Simulation summary

[rSCAN] Na2BrF in P4/mmm, (110) surface, 5.6 Å film (remark: doubtful: it includes the strain energy of another functional's geometry): specific surface energy = 0.0 J/m2
[SevenNet-0+D3(BJ) (machine-learned potential)] Sc3In2AlN6 (scandium indium aluminum nitride) in C2/m, (100) facet, 6.8 Å film: specific surface energy = 1.1 J/m2
[DFT (LDA)] intermetallic NiCu4 in C2/m, (100) facet, 3.6 Å film: specific surface energy = 2.2 J/m2
[DFT-PBEsol] PtPdTe4 in P21/c, (001) surface, 9.9 Å film: specific surface energy = 0.4 J/m2
[CHGNet 0.3.0 (machine-learned potential)] ilmenite-type LiAsO3, (11-20) facet, 4.8 Å film: specific surface energy = 0.5 J/m2
[DFT-r2SCAN] MoNiSi (molybdenum nickel silicide) in F-43m, (110) facet, 9.9 Å film (remark: doubtful: it includes the strain energy of another functional's geometry): specific surface energy = 2.0 J/m2
[DFT-PBEsol] TiWO5 (titanium tungsten oxide) in Pmn21, (100) facet, 5.7 Å film: specific surface energy = 0.7 J/m2
[DFT-r2SCAN] intermetallic MgCuAl2 in Cmcm, (001) facet, 14.1 Å film (remark: doubtful: it includes the strain energy of another functional's geometry): specific surface energy = 1.5 J/m2
[DFT (LDA)] ScYAlN3 (scandium yttrium aluminum nitride) in P3m1, (11-20) facet, 9.5 Å film: specific surface energy = 2.3 J/m2
[DFT-PBEsol] ScYN2 (scandium yttrium nitride) in P4/mmm, (110) facet, 7.0 Å film: specific surface energy = 1.1 J/m2
[PET-OMat-S (machine-learned potential)] cubic Ti2C, (001) facet, 8.6 Å film: specific surface energy = 1.8 J/m2
[PET-MAD-S 1.6 (machine-learned potential)] intermetallic Ta2V in I4/mmm, (110) facet, 4.5 Å film: specific surface energy = 2.6 J/m2
[DFT-PBEsol] GaAl3As4 in P-3m1, (11-20) surface, 7.5 Å film: specific surface energy = 0.5 J/m2
[SevenNet-l3i5 (machine-learned potential)] intermetallic TiCoCuAl in Pmm2, (110) facet, 6.5 Å film: specific surface energy = 1.4 J/m2
[PW91] intermetallic IrNi2Cu in Pmmm, (110) facet, 6.3 Å film: specific surface energy = 2.2 J/m2
[PET-OMAD-S (machine-learned potential)] KO4Cl in Pnma, (001) facet, 7.4 Å film: specific surface energy = 0.1 J/m2